DFT results

Ti6Sn2O (Fm-3m), (111) surface, 19.1 Å film by r2SCAN meta-GGA → surface energy per unit area 1.66 J m⁻²